DFT results

Sn3Se3S in P21/m, #11 | r²SCAN+rVV10 | band center ε_3p − EF of occupied S states -3.74 eV
gallium chromium vanadium telluride GaCr3VTe8 in R3m, #160 | r²SCAN+rVV10 | band center ε_3d − EF of occupied V states -1.65 eV | Te 5s electron count per atom (filled states) 1.8 | band center ε_5s − EF of occupied Te states -11.36 eV | Te 5p electron count per atom (filled states) 4.4 | band center ε_5p − EF of occupied Te states -2.94 eV
cobalt indium tin telluride CoInSn2Te in P4/mmm, #123 | r²SCAN+rVV10 | band center ε_5s − EF of occupied Sn states -7.12 eV | Sn 5p electron count per atom (filled states) 2.2 | band center ε_5p − EF of occupied Sn states -3.50 eV | Te 5s electron count per atom (filled states) 1.8 | band center ε_5s − EF of occupied Te states -10.89 eV | Te 5p electron count per atom (filled states) 4.4
AmSe2At2 in P-1 | r²SCAN+rVV10 | band center ε_6p − EF of occupied At states -1.79 eV
CuGe3P4 in Pmn21, #31 | r2SCAN | band center ε_3p − EF of occupied P states -4.79 eV
LaNi2GeP in P4/nmm, #129 | r2SCAN | band center ε_4s − EF of occupied Ge states -8.94 eV | Ge 4p electron count per atom (filled states) 2.9 | band center ε_4p − EF of occupied Ge states -3.64 eV | P 3p electron count per atom (filled states) 3.8 | band center ε_3p − EF of occupied P states -4.15 eV
Cu2NiSiSe4 in Fmm2, #42 | r2SCAN | band center ε_4p − EF of occupied Se states -4.06 eV
Nb2PtSe4S2 in C2/m | r²SCAN+rVV10 | band center ε_3p − EF of occupied S states -3.33 eV
In3BiTe in P21/m | r²SCAN+rVV10 | band center ε_6p − EF of occupied Bi states -2.51 eV | Te 5s electron count per atom (filled states) 1.7 | band center ε_5s − EF of occupied Te states -11.31 eV | Te 5p electron count per atom (filled states) 4.3 | band center ε_5p − EF of occupied Te states -2.85 eV
Y2PTe in R3m, #160 | r²SCAN+rVV10 | band center ε_5p − EF of occupied Te states -3.51 eV
zirconium indium antimonide ZrInSb in P4/nmm, #129 | r²SCAN+rVV10 | band center ε_5s − EF of occupied Sb states -9.48 eV | Sb 5p electron count per atom (filled states) 3.5 | band center ε_5p − EF of occupied Sb states -2.85 eV
Y6SnSe2S3 in C2/m, #12 | r2SCAN | band center ε_4p − EF of occupied Se states -4.76 eV | S 3p electron count per atom (filled states) 4.6 | band center ε_3p − EF of occupied S states -5.50 eV
BaCu2BSe4 in I-42m, #121 | r2SCAN | band center ε_4p − EF of occupied Se states -2.94 eV
SrSb3Te6 in P21/m, #11 | r²SCAN+rVV10 | band center ε_5p − EF of occupied Te states -2.18 eV
La6As2P3Te in C2/m, #12 | r²SCAN+rVV10 | band center ε_5p − EF of occupied Te states -3.49 eV
Rb2Pu2Br7 in Cmmm | r²SCAN+U | band center ε_4p − EF of occupied Br states -4.26 eV
In3SbTe2 in I4/mmm, #139 | r²SCAN+rVV10 | band center ε_5p − EF of occupied Sb states -2.74 eV | Te 5s electron count per atom (filled states) 1.7 | band center ε_5s − EF of occupied Te states -11.61 eV | Te 5p electron count per atom (filled states) 4.3 | band center ε_5p − EF of occupied Te states -3.26 eV
lanthanum arsenide LaAs2 in I41/amd, #141 | r2SCAN | band center ε_4p − EF of occupied As states -3.02 eV
Sn2AsP in R-3m, #166 | r2SCAN | band center ε_4p − EF of occupied As states -3.28 eV | P 3p electron count per atom (filled states) 3.7 | band center ε_3p − EF of occupied P states -3.54 eV
GeSbS in C2/m, #12 | r²SCAN+rVV10 | band center ε_5p − EF of occupied Sb states -2.44 eV | S 3p electron count per atom (filled states) 4.5 | band center ε_3p − EF of occupied S states -3.30 eV
UPSe in P4/nmm, #129 | r2SCAN | band center ε_4p − EF of occupied Se states -3.41 eV
Hg3GaBr in C2 | r²SCAN+rVV10 | band center ε_4p − EF of occupied Br states -3.47 eV
lanthanum bismuth telluride La3BiTe2 in P-3m1, #164 | r²SCAN+rVV10 | band center ε_6p − EF of occupied Bi states -2.35 eV | Te 5s electron count per atom (filled states) 1.6 | band center ε_5s − EF of occupied Te states -12.23 eV | Te 5p electron count per atom (filled states) 4.4 | band center ε_5p − EF of occupied Te states -4.01 eV
Y6BiS4 in Cmcm | r2SCAN | band center ε_3p − EF of occupied S states -5.46 eV